Simulation summary

Q: What does HISS give for N substituting for O (site 1 of 3) in FeSeO4 in Pmn21 (12.5% N) (remark: not the ground state)?
A: The theoretical energy separation between the highest filled and lowest empty states is 3.221 eV, the total magnetization of the cell is 9 μ_B and the largest on-site spin moment is 4.042 μ_B.